Within PET-OMat-S (machine-learned potential), CrB-type NbB (under biaxial strain of +1.5% in the (010) plane) is found to have a lowest optical-branch frequency at the BZ center (negative for an imaginary mode) of 205.1 cm^-1.